First-principles data

With CCSD(T)//ωB97X-D3(BJ), we obtain for the gas-phase dissociative electron attachment e⁻ + dmamp → (CH3)2NCH2C(CH3)2 + O⁻ (parent molecule: 1-dimethylamino-2-methyl-2-propoxyl radical) (remark: not checked against measurements) a reaction threshold energy from thermochemistry at 0 K of 2.47 eV.

Calculations on the reaction OH* + MeSO3H → O3SMe* + H2O (MeSO3H = methanesulfonic acid) on methylated amorphous SiO2 (a model of SiOCH), with 2.8 Si-CH3 and 1.4 OH per nm² (1.45 nm² cell, gas at 10 Pa) with transition-state theory on rev-vdW-DF2//r2SCAN+rVV10 (remark: this method missed its lab check on sticking probabilities; a higher saddle may lie on the way; a lower path may exist; one patch of a glass that a learned potential made; the saddle covers only part of the step; the slab may have a lower form) yield a common logarithm of the net per-site reaction rate in s⁻¹ at 150 °C, competition from other reactions ignored of -3.0, a common logarithm of the net per-site reaction rate in s⁻¹ at 250 °C, competition from other reactions ignored of -2.7, a common logarithm of the net per-site reaction rate in s⁻¹ at 350 °C, competition from other reactions ignored of -2.4 and a common logarithm of the net per-site reaction rate in s⁻¹ at 450 °C, competition from other reactions ignored of -2.2.

With HSE, we obtain for N_i in wurtzite aluminum nitride (charge +1, spin 1, about Cs symmetry, nucleus: N with 4 Al at 1.84 to 1.91 Å, 2.78 Å from the atom with the most spin, mean of 6 alike) a ¹⁴N isotropic hyperfine coupling constant of 2.71 MHz, a ¹⁴N dipolar HFCC A_dip (A∥ = A_iso + 2A_dip) of 0.88 MHz, a quadrupolar coupling constant C_Q for nitrogen-14 of -0.41 MHz, an electric field gradient asymmetry parameter of 0.57, a Voronoi spin population of the atom of 0.028 electrons and a PAW-sphere s spin population of the atom of 0.002 electrons.

Calculations on an O atom (bonded to 1 In, 1 Ga and 2 Zn; 3.50 Å from the defect) at an O vacancy (charge +2; the missing O was bonded to 2 In and 2 Zn; nearest metals In at 2.2 Å, Zn at 2.2 Å, Zn at 2.2 Å, In at 2.3 Å and Zn at 3.6 Å) in amorphous In-Ga-Zn oxide (In:Ga:Zn = 5:1:6) with HSE06 on r2SCAN geometries (remark: such values missed their lab check; a learned potential made the glass; includes a lasting rearrangement of the glass) yield a ¹⁷O quadrupolar coupling constant C_Q of -1.58 MHz.

Calculations on gaseous MoH3⁻ (quintet, anion of: molybdenum trihydride) with ωB97X-D3(BJ) yield a harmonic wavenumber of normal mode 1 of 6 in order of increasing frequency of 234 cm^-1, a harmonic wavenumber of normal mode 2 of 6 in order of increasing frequency of 355 cm^-1, a harmonic wavenumber of normal mode 3 of 6 in order of increasing frequency of 578 cm^-1, a harmonic wavenumber of normal mode 4 of 6 in order of increasing frequency of 1284 cm^-1, a harmonic wavenumber of normal mode 5 of 6 in order of increasing frequency of 1528 cm^-1 and a harmonic wavenumber of normal mode 6 of 6 in order of increasing frequency of 1628 cm^-1.

Calculations on the V_Zn-Si_Ga associate in monoclinic InGaZnO4 (IGZO) (space group P2/m) (Ga and Zn ordered in rows, charge 0, spin 1/2, about C1 symmetry, nucleus: Si with 4 O at 1.62 to 1.68 Å, part of the defect, 5.26 Å from the atom with the most spin) with HSE (remark: this charge is never the stable one; the isotropic part lacks core polarization) yield a ²⁹Si isotropic hyperfine coupling constant of 0.03 MHz and a ²⁹Si anisotropic HFCC A_aniso (A∥ = A_iso + 2A_aniso) of -0.11 MHz.

With RPBE//rev-vdW-DF2, we obtain for the reaction 5/2 RuSi(s) + Ru(CO)5(g) → 5/2 SiO2(s) + 7/2 Ru(s) + 5 C(s) (remark: this method missed its lab check, putting depositions too far uphill) a ZPE-uncorrected reaction energy (electronic energies only) of -8.75 eV, a reaction free energy ΔG(T = 200 °C, p_i = 1 bar for each gas) of -6.70 eV, a reaction free energy ΔG(T = 300 °C, p_i = 1 bar for each gas) of -6.31 eV and a reaction free energy ΔG(T = 400 °C, p_i = 1 bar for each gas) of -5.91 eV.

Calculations on a surface Ti atom (bonded to 5 N, and to Cl of the adsorbate; level with the adsorbate-free surface's top heavy atom; one of 4 alike) beside intact adsorbed TaCl5 on bare TiN(100) (coverage 0.86 per nm²) with PBEsol ΔSCF on r2SCAN+rVV10 geometries (remark: its lab check passed, but had no case like this; its calibration, in a metal, may not carry over) yield a BE(Ti 2p3/2) relative to the Fermi edge with single-line experimental calibration of 454.92 eV.

With HSE06 on r2SCAN geometries, we obtain for an additional gallium atom in the amorphous Si2N2O matrix (Fermi level at the middle of the band gap) (remark: not checked against measurements; a learned potential made the glass; the guest binds to a flaw of the glass in some cells) a thermodynamically stable charge state of 1 e.

Calculations on the surface reaction CNH(ads) → CN(ads) + H(ads) on ScSi(010) with mixed Sc/Si termination (c < a < b) with harmonic transition-state theory on rev-vdW-DF2 (remark: this method missed its lab check on barriers) yield a decadic logarithm of the forward rate coefficient in s⁻¹ at 200 °C of 3.2, a decadic logarithm of the forward rate coefficient in s⁻¹ at 300 °C of 5.1 and a decadic logarithm of the forward rate coefficient in s⁻¹ at 400 °C of 6.4.

With HSE06 on r2SCAN geometries, we obtain for an additional scandium atom in the amorphous InGaZnO4 matrix (q = +3, cell-to-cell mean) (remark: not checked against measurements; a learned potential made the glass; a lower path may be missing) an E_m (10 Å, from lowest-energy site) of 3.15 eV.

With HSE, we obtain for V_Al in sapphire (alumina) (charge +3, spin 2, about C1 symmetry, nucleus: O with 4 Al at 1.89 to 2.05 Å, 4.46 Å from the atom with the most spin) (remark: a lower, rearranged state exists; the state is in doubt; the ground state is unsure) a p-projected spin magnetization within the atom's PAW sphere of 0.217 electrons.

Calculations on Si on Ga's site in wurtzite GaN (space group P63mc) (charge +1, C3v symmetry, local vibrational mode: the 3rd highest of 5, mainly a stretch of N-Si) with r²SCAN (remark: may lie within the host's longitudinal optical band) yield a harmonic frequency ω of 764 cm^-1, a harmonic LVM frequency ω with ³⁰Si instead of ²⁸Si as the defect Si atom of 760 cm^-1 and a harmonic vibrational frequency with one ¹⁴N atom 1.79 Å from the defect's Si replaced by ¹⁵N of 751 cm^-1.

With ωB97M-V/SMD//B3LYP-D4 with no outer waters, we obtain for aqueous [Mn(C2H6O7P2)(H2O)4] (octahedral, sextet, ligand bound by 2 phosphoryl O, protonated at alcohol O and phosphoryl O ×2; ligand, in any protonation state: 1-hydroxyethane-1,1-diphosphonate) a Mn charge in Knizia's intrinsic atomic orbital scheme of 1.45 e, an intrinsic atomic orbital charge on the 1-hydroxyethane-1,1-diphosphonate ligand of -1.62 e, an average net charge per water ligand from IAO population analysis of 0.04 e, an IAO charge on the most positive H of 0.434 e and a Mn spin population of 4.80.

With rev-vdW-DF2, we obtain for ring C–H scission of adsorbed ethylcyclopentadiene to adsorbed EtCp and H on the (111) face of Ni (EtCpH: 1-ethylcyclopentadiene) (remark: not checked against measurements) a reaction energy relative to isolated adsorbed species, without coadsorbate interactions of -0.65 eV.

With B2GP-PLYP-D3(BJ)//ωB97X-D3(BJ), we obtain for gas-phase negative ion formation via e⁻ + HCOOH → HOCH + O⁻ (parent molecule: formic acid) (remark: not checked against measurements) a reaction threshold energy from thermochemistry at 0 K of 6.17 eV.

Calculations on Mn_Si in 4H-silicon carbide (space group P63mc) (4H polytype, charge 0, spin 3/2, on the hexagonal site of Si, about C3v symmetry, nucleus: C with 3 Si at 1.84 to 1.85 Å and 1 Mn at 2.00 Å, 2.0 Å from the atom with the most spin) with DD-PBE0 on HSE06 geometries (remark: may be spin-contaminated) yield an isotropic HFCC for ¹³C of 1.46 MHz, an anisotropic ¹³C HFC A_aniso (A∥ = A_iso + 2A_aniso) of 3.05 MHz and a Voronoi spin population of the atom of 0.066 electrons.

With PBE0-D3(BJ)//ωB97X-D3(BJ), we obtain for gaseous GaH2F (name: fluorodihydridogallium) a vertical IE of 11.55 eV.

With HSE06 (relaxed in HSE06), we obtain for O interstitial in amorphous In-Ga-O (In:Ga = 3:1) (local structure when q = 0: peroxide unit, one O bound to Ga/In/In at 1.90/2.24/2.45 Å, the other to In/In at 2.18/2.28 Å) (remark: a learned potential made the glass; not checked against measurements, and a related check on crystals missed; one site in one model) a (-/0) charge transition level below the CBM of -0.02 eV, a (2-/-) charge transition level below the CBM of 1.24 eV, a (2-/0) charge transition level above the VBM of 1.70 eV, a (-/0) charge transition level above the VBM of 2.32 eV and a (2-/-) charge transition level above the VBM of 1.07 eV.

Calculations on Y-doped In2O3 (Ia-3, 9.5×10²⁰ cm⁻³, 3.12% of In sites substituted) (neutral dopants periodically arranged on sites of symmetry 2 with 6-fold oxygen coordination, undoped lattice constants from r2SCAN, SOC omitted) with HSE06 on r2SCAN geometries (remark: this method missed its lab check; another form is close in energy, and other methods may prefer it) yield a calculated doping-induced change in the separation of the host-like conduction and valence band edges of 0.111 eV.

Calculations on an unsupported (011) nanosheet comprising 8 cationic layers of m-HfO2 (P21/c) (1 × (O → NH) per face per cell, cell area 37 Å²) with one-shot HSE06 on r2SCAN+rVV10 orbitals and geometries (remark: not checked against measurements; sensitive to the arrangement of H; the k-mesh can miss a band edge) yield a two-surface average ionization energy (IE) of 6.84 eV, an electron affinity averaged over both surfaces of 1.44 eV and a calculated energy band gap (counting any surface states) of 5.40 eV.

Calculations on interstitial O2 in a-InGaZnO with In:Ga:Zn = 4:1:1 (site beside a cavity, triplet O2 when q = 0, no metal–O bond at either end, n-type limit with E_F at the CBM, vs. O2 gas) with r²SCAN (remark: a learned potential made the glass; not checked against measurements, and a related check on crystals missed; without dispersion; one site in one model) yield a formation energy in charge state 0 of 0.21 eV and a formation energy in charge state -1 of -0.12 eV.

Calculations on the V_O-Ga_Sn associate in rutile tin dioxide (lowest-energy structure taken separately for each charge) with HSEsol (remark: not checked against measurements) yield a relaxation volume (charge state +2, electron reservoir at the VBM) of -2.2 Å^3 and a relaxation volume of the defect with charge +2, electron chemical potential at the CBM of 14.9 Å^3.

Calculations on an H atom (of a hydroxyl; nearest O at 0.997 and 1.75 Å; its O has Ga at 1.85 Å (which has 4 O), In at 2.10 Å (5 O)) at interstitial H (charge -1; as a hydroxyl; nearest metals Ga at 2.5 Å, In at 2.7 Å, In at 3.0 Å, In at 3.0 Å and In at 3.3 Å) in non-crystalline In–Ga–Zn oxide with [In]:[Ga]:[Zn] = 3:1:1 with r²SCAN (remark: such values missed their lab check, which had only other elements; a learned potential made the glass; it may ionize in a larger cell; metals trap two of the electrons, and in HSE06 such forms are almost never as stable as charge +1; includes a lasting rearrangement of the glass) yield a ²H quadrupolar coupling constant (C_Q) of 0.201 MHz and a quadrupolar asymmetry parameter η_Q of 0.12.

Calculations on an ordered monolayer of the aminosilane C6H17NSi (O-H* + R-SiMe2(NMe2) → O-SiMe2R* + HNMe2, R = ethyl) on β-Si3N4(0001) with OH at 6.0 × 10¹⁴ cm⁻² and NH at 6.0 × 10¹⁴ cm⁻² (molecular coverage 2 nm⁻², 1 per periodic cell) with BEEF-vdW on rev-vdW-DF2 geometries (remark: not checked against measurements) yield a grafting energy per molecule from the vapour onto the ungrafted surface (favourable when negative) of -1.10 eV.

With B2GP-PLYP-D3(BJ)//ωB97X-D3(BJ), we obtain for the gas-phase dissociative electron attachment e⁻ + Si(OMe)(OEt) → Si(OMe) + OEt⁻ (remark: not checked against measurements) a reaction threshold energy from thermochemistry at 0 K of 3.14 eV.

Calculations on the antiphase boundary on (112) in RuTi (space group Pm-3m) (with a shift of 1/2[11-1]) with r²SCAN (remark: rough) yield an expansion normal to the fault plane of 0.13 Å.

Calculations on an additional molybdenum atom in the amorphous Ta50Si20N30 matrix (optimized from starting points in the largest free-volume pockets, avg. over sites) with PBEsol on r2SCAN geometries (remark: the same calculation in r2SCAN missed its lab check; a learned potential made the glass; the glass settled further at some sites; a lower path may be missing; single hops understate the barrier to diffusion) yield an E_m of the easiest single hop of 2.03 eV and a solution energy at the saddle point of the lowest-barrier hop, relative to bulk Mo of 2.13 eV.

With PBE0-D3(BJ)//ωB97X-D3(BJ), we obtain for the gas-phase DI process e⁻ + Ir(CO)(NH3) → 2e⁻ + Ir(NH3)⁺ + CO (remark: not checked against measurements) a reaction threshold energy from thermochemistry at 0 K of 10.46 eV.

Calculations on the gas-phase reaction SiH3N(C(CH3)(NCH3))(CH3) → SiHN(C(CH3)(NCH3))(CH3) + H2 with CCSD(T)//PBE0-D3(BJ) (remark: the same calculation in ωB97M-V missed its lab check on main-group barriers) yield a ΔH‡ at 298 K for one step of 240.8 kJ mol⁻¹.

Calculations on CHCHO* → HCO* + CH* on Pt(111) with rev-vdW-DF2 (remark: this method missed its lab check) yield an activation energy from the adsorbed reactant of 0.82 eV.

Calculations on wurtzite BeO with Mg on 41.7% of the cation sites (stress-free, one quasi-random Be28Mg20O48 cell, single domain) with GGA-PBEsol (remark: not checked against measurements) yield an elastic stiffness coefficient c11 (Voigt notation) of 230 GPa, an elastic stiffness coefficient c12 (Voigt notation) of 106 GPa, an elastic stiffness coefficient c13 (Voigt notation) of 112 GPa, an elastic stiffness coefficient c33 (Voigt notation) of 211 GPa and an elastic stiffness coefficient c44 (Voigt notation) of 80 GPa.